crystal  space group  method  remark  top zone-centre optical mode [cm-1]
LaYMn2Co2P4  C222  DFT-r2SCAN  without LO-TO splitting  430
NbVCu8  Cmmm  DFT-PBEsol  without LO-TO splitting  291